Computed values

- TiIn6CdNa8S16 (P2/m, No. 10): HSE06 magnetic moment 0.0 μB/atom